Calculated properties

DD-RSH-CAM run on ZnWO4 in P2/c, Ga substituting for W, 1 in 4 finished: calculated gap between filled and empty levels = 0.000 eV, net spin moment of the cell = 3 μB, largest spin moment on one atom = 0.796 μB
HISS run on TiSi3C4 in P3m1, #156, vanadium dopant on a Ti site (site 1 of 2), doped with 25% vanadium finished: calculated gap between filled and empty levels = 0.000 eV, net spin moment of the cell = 1 μB, largest spin moment on one atom = 0.763 μB
HSE06 run on GaAlAsSb in Cm, #8, point defect Ge_Ga (site 1 of 3), 1 out of 9 finished: calculated gap between filled and empty levels = 0.000 eV
N12 run on Pt5S4Se6 in P3m1 finished: calculated gap between filled and empty levels = 0.000 eV
GFN1-xTB (tight binding) run on Ge4Si3 in I-4m2, #119, neutral point defect Vac_Ge (site 5 of 5), 70 atoms/cell finished: calculated gap between filled and empty levels = 0.000 eV
PBEsol run on In4Al3As4Sb3 in R3m, #160, neutral point defect Vac_As (site 1 of 4), 42 atoms/cell (remark: doubtful: it relaxed to a cell whose proportions differ from the given one's by over 8%) finished: calculated gap between filled and empty levels = 0.000 eV
N12-SX run on hexagonal BaTiO3 in P63/mmc, Ru substituting for Ti (site 1 of 2), 1 in 6 finished: calculated gap between filled and empty levels = 1.120 eV, net spin moment of the cell = 2 μB, largest spin moment on one atom = 1.500 μB
HSE06 run on SnGe3S2Se2 in R3m, #160, neutral point defect Sn_Ge (site 2 of 3), 32 atoms/cell finished: calculated gap between filled and empty levels = 0.157 eV
LDA run on AuPO4 in C2/c, #15, point defect Se_O (site 2 of 2), doped with 4.17% selenium finished: calculated gap between filled and empty levels = 1.034 eV
PBEsol run on Sr2CoTaO6 in Fm-3m, #225, point defect Rb_Sr, 1 out of 8 finished: calculated gap between filled and empty levels = 0.000 eV
LDA (VWN) run on 1T-PtS2, point defect Be_Pt, 1 out of 9 finished: calculated gap between filled and empty levels = 0.000 eV
DD-r2SCANH run on scheelite-type YVO4, point defect Au_V, 1 out of 4 finished: calculated gap between filled and empty levels = 1.875 eV, net spin moment of the cell = 2 μB, largest spin moment on one atom = 0.442 μB
WC run on Ga4Al2N3P3 in P2, #3, point defect Si_Al (site 1 of 2), 1 out of 8 finished: calculated gap between filled and empty levels = 0.000 eV
r2SCAN run on Sn3Ge4 in Cm, #8, neutral point defect Vac_Sn (site 1 of 6), 42 atoms/cell finished: calculated gap between filled and empty levels = 0.000 eV
r2SCAN run on BaMnGa3 in P4/mmm, #123, point defect Al_Ga, 1 out of 18 finished: calculated gap between filled and empty levels = 0.000 eV
vdW-DF3-opt2 run on InGaN2 in Pm, #6 finished: calculated gap between filled and empty levels = 0.084 eV
r2SCAN0 run on GeS2 in I-42d, Rh substituting for Ge, 1 in 10 finished: calculated gap between filled and empty levels = 1.327 eV, net spin moment of the cell = 1 μB, largest spin moment on one atom = 0.532 μB
LDA+U run on VMoO5 in P4/n, #85, point defect In_V, 1 out of 4 finished: calculated gap between filled and empty levels = 1.315 eV
AM05 run on MgInBi in F-43m, #216, neutral point defect Bi_i, 24 atoms/cell finished: calculated gap between filled and empty levels = 0.000 eV
PBEsol run on ZnGa2SnO6 in P-3m1, #164, neutral point defect Sn_Ga, 40 atoms/cell finished: calculated gap between filled and empty levels = 0.000 eV
HSE06 run on Cd5InHg2Zn4S12 in Cm, close pair finished: calculated gap between filled and empty levels = 0.000 eV
BEEF-vdW run on V2Pt2S3Se5 in P1, #1 finished: calculated gap between filled and empty levels = 0.000 eV
HSE06 run on Sc3BPb in R-3m, #166, point defect Mg_Pb, 1 out of 7 (remark: doubtful: the moment doesn't fit the electron count, so bands are partly filled on this k-mesh) finished: calculated gap between filled and empty levels = 0.000 eV, net spin moment of the cell = 1 μB, largest spin moment on one atom = 0.032 μB
DD-r2SCANH run on Sc2GaAl5N8 in Cm, #8, neutral point defect Vac_Al (site 2 of 4), 64 atoms/cell finished: calculated gap between filled and empty levels = 2.131 eV, net spin moment of the cell = 3 μB, largest spin moment on one atom = 0.577 μB
HSE06 run on In6N3PAs2 in Cm, #8, point defect C_N (site 2 of 3), 1 out of 9 finished: calculated gap between filled and empty levels = 0.000 eV
HSE06 run on Ge2Si in Pmm2, #25, neutral point defect Vac_Si (site 3 of 4), 48 atoms/cell finished: calculated gap between filled and empty levels = 0.000 eV
HISS run on wurtzstannite Cu2ZnSnS4, point defect Se_S (site 1 of 3), 1 out of 16 finished: calculated gap between filled and empty levels = 1.659 eV
PBEsol run on ZnGa2Se4 in P-42m, Bi substituting for Se, 1 in 16 (remark: doubtful: the moment doesn't fit the electron count, so bands are partly filled on this k-mesh) finished: calculated gap between filled and empty levels = 0.000 eV
HSE06 run on Pb3CdSeTe3 in Pmmm, #47 finished: calculated gap between filled and empty levels = 0.099 eV
RS-DDH run on Cu2CdSiS2Se2 in C2, #5, point defect Sb_Cd, 1 out of 4 finished: calculated gap between filled and empty levels = 0.000 eV
PBEsol run on SrAu2SiSe4 in I222, #23, point defect Sb_Se, doped with 25% antimony finished: calculated gap between filled and empty levels = 0.000 eV
HSE06+D3(BJ) run on SbSe in P-3m1, S substituting for Se (site 3 of 3), 1 in 24 finished: calculated gap between filled and empty levels = 0.000 eV